DFT results

[DFT (r2SCAN)] InAuPt14 [Amm2]: atomic volume = 15.7 Å3/atom